Computed values

formula, system, method, remark, result
surface reaction CpH_ads → Cp_ads + H_ads on Mo3Si(110) with Si termination, -, harmonic transition-state theory on RPBE//rev-vdW-DF2, -, "decadic logarithm of the forward rate coefficient in s⁻¹ at 200 °C 7.8; decadic logarithm of the forward rate coefficient in s⁻¹ at 300 °C 8.9; decadic logarithm of the forward rate coefficient in s⁻¹ at 400 °C 9.7; log10 of the reverse rate constant in s⁻¹ at 300 °C, per site at unit coverages 9.3; log10 of the fraction of gas-phase collisions with the surface that lead to reaction at 300 °C -9.1"
cyclo[C(CHCH3)CHCHCHCH]* + * → cyclo[C(CHCH2)CHCHCHCH]* + H* over Rh(211), -, harmonic transition-state theory on rev-vdW-DF2, this method missed its lab check on barriers, "decadic logarithm of the forward rate coefficient in s⁻¹ at 200 °C 9.9; decadic logarithm of the forward rate coefficient in s⁻¹ at 300 °C 10.3; decadic logarithm of the forward rate coefficient in s⁻¹ at 400 °C 10.6; log10 of the reverse rate constant in s⁻¹ at 300 °C, per site at unit coverages 6.4; log10 of the fraction of gas-phase collisions with the surface that lead to reaction at 300 °C 0.0"
reaction Hf(Cp)* + H* → Hf* + CpH* on Si-terminated HfSi(210) (axes b < c < a), -, harmonic transition-state theory on rev-vdW-DF2, "this method missed its lab check on barriers; only an estimate, as no saddle converged", "log10 of the site-normalized forward rate constant in s⁻¹ at unit coverages, 200 °C -18.3; log10 of the site-normalized forward rate constant in s⁻¹ at unit coverages, 300 °C -12.9; log10 of the site-normalized forward rate constant in s⁻¹ at unit coverages, 400 °C -9.1; log10 of the reverse rate constant in s⁻¹ at 300 °C, per site at unit coverages 7.2"
SiH2F* → SiH2* + F* on Si/Ti-terminated Ti5Si3(0001), -, harmonic transition-state theory on optB88-vdW//rev-vdW-DF2, "the same calculation in rev-vdW-DF2 missed its lab check on barriers; the program warned about an electronic state; the barrier may be too low, as DFT didn't follow the whole path", "decadic logarithm of the forward rate coefficient in s⁻¹ at 200 °C 8.9; decadic logarithm of the forward rate coefficient in s⁻¹ at 300 °C 9.6; decadic logarithm of the forward rate coefficient in s⁻¹ at 400 °C 10.1; log10 of the reverse rate constant in s⁻¹ at 300 °C, per site at unit coverages 2.9"
elementary step BH3* → BH2* + H* on Cl-covered Ru(0001) with 5.9 preadsorbed Cl atoms per nm², supercell area of 1.02 nm², harmonic transition-state theory on RPBE//rev-vdW-DF2, -, "decadic logarithm of the forward rate coefficient in s⁻¹ at 200 °C 11.7; decadic logarithm of the forward rate coefficient in s⁻¹ at 300 °C 12.0; decadic logarithm of the forward rate coefficient in s⁻¹ at 400 °C 12.3; log10 of the reverse rate constant in s⁻¹ at 300 °C, per site at unit coverages 9.4"
fragmentation of surface-bound SiCl3N(CH3)2 into surface-bound N(CH3)2 and SiCl3 on the silicon-terminated (10-11) face of MoSi2 in its hexagonal form, -, harmonic transition-state theory on optB88-vdW//rev-vdW-DF2, the same calculation in rev-vdW-DF2 missed its lab check on barriers, "decadic logarithm of the forward rate coefficient in s⁻¹ at 200 °C -1.0; decadic logarithm of the forward rate coefficient in s⁻¹ at 300 °C 1.1; decadic logarithm of the forward rate coefficient in s⁻¹ at 400 °C 2.6; log10 of the reverse rate constant in s⁻¹ at 300 °C, per site at unit coverages -1.7; log10 of the fraction of gas-phase collisions with the surface that lead to reaction at 300 °C -9.7"
splitting of chemisorbed SiFI2 into adsorbed SiI2 and a fluorine adatom on Si-terminated WSi2(112) with the tetragonal structure, -, harmonic transition-state theory on optB88-vdW//rev-vdW-DF2, the same calculation in rev-vdW-DF2 missed its lab check on barriers; the surface itself rearranges, decadic logarithm of the forward rate coefficient in s⁻¹ at 200 °C 3.9; decadic logarithm of the forward rate coefficient in s⁻¹ at 300 °C 5.4; decadic logarithm of the forward rate coefficient in s⁻¹ at 400 °C 6.5
decomposition of adsorbed CH3C to adsorbed CH3 and adsorbed atomic carbon over the Si-terminated (021) surface of C49-phase TiSi2 (lattice constants a < c < b), -, harmonic transition-state theory on optB88-vdW//rev-vdW-DF2, the same calculation in rev-vdW-DF2 missed its lab check on barriers, "decadic logarithm of the forward rate coefficient in s⁻¹ at 200 °C -1.6; decadic logarithm of the forward rate coefficient in s⁻¹ at 300 °C 1.0; decadic logarithm of the forward rate coefficient in s⁻¹ at 400 °C 2.7; log10 of the reverse rate constant in s⁻¹ at 300 °C, per site at unit coverages -2.8"
reaction Ir(EtCp)* + H* → Ir* + EtCpH* on Al/Ir-terminated IrAl(110), EtCpH: 1-ethylcyclopentadiene, harmonic transition-state theory on r2SCAN+rVV10//rev-vdW-DF2, the same calculation in rev-vdW-DF2 missed its lab check on barriers; a much lower path may exist; DFT didn't follow the whole path, "log10 of the site-normalized forward rate constant in s⁻¹ at unit coverages, 200 °C -12.2; log10 of the site-normalized forward rate constant in s⁻¹ at unit coverages, 300 °C -8.0; log10 of the site-normalized forward rate constant in s⁻¹ at unit coverages, 400 °C -5.1; log10 of the reverse rate constant in s⁻¹ at 300 °C, per site at unit coverages 4.5"
reaction Sc(cyclo[CCHCHCHCH])* → Sc* + cyclo[CCHCHCHCH]* on Al/Sc-terminated Al3Sc(111) precovered with 10.3 N per nm², supercell area of 1.16 nm², harmonic transition-state theory on rev-vdW-DF2, "this method missed its lab check on clean surfaces' barriers; the surface itself rearranges; the layer rearranges into a higher form than its reference, and a lower one may exist; the barrier may be far too high, as the path may not begin at the reactant's lowest pose; the saddle has no imaginary mode on a rigid slab; may include a further rebuilding of the surface", decadic logarithm of the forward rate coefficient in s⁻¹ at 200 °C 0.0; decadic logarithm of the forward rate coefficient in s⁻¹ at 300 °C 2.2; decadic logarithm of the forward rate coefficient in s⁻¹ at 400 °C 3.8
the reaction SiBr2CH3* → SiBrCH3* + Br* on Mo(110), -, harmonic transition-state theory on r2SCAN+rVV10//rev-vdW-DF2, the same calculation in rev-vdW-DF2 missed its lab check on barriers; a reactant or product has no intact minimum; further bonds break past the saddle, decadic logarithm of the forward rate coefficient in s⁻¹ at 200 °C 10.9; decadic logarithm of the forward rate coefficient in s⁻¹ at 300 °C 11.2; decadic logarithm of the forward rate coefficient in s⁻¹ at 400 °C 11.3
the reaction Cu(hfac)(cod)* + H* → Cu(cod)* + Hhfac* on Al-terminated θ-CuAl2(001), "Hhfac: hexafluoroacetylacetone (enol), cod: 1,5-cyclooctadiene, hfac: hexafluoroacetylacetonate", harmonic transition-state theory on RPBE//rev-vdW-DF2, "a bond is so stretched that an adsorbate may be little more than its pieces; the barrier may be far too high, as the path may not begin at the reactant's lowest pose; only an estimate, as no saddle converged", "log10 of the site-normalized forward rate constant in s⁻¹ at unit coverages, 200 °C 1.8; log10 of the site-normalized forward rate constant in s⁻¹ at unit coverages, 300 °C 3.6; log10 of the site-normalized forward rate constant in s⁻¹ at unit coverages, 400 °C 4.9"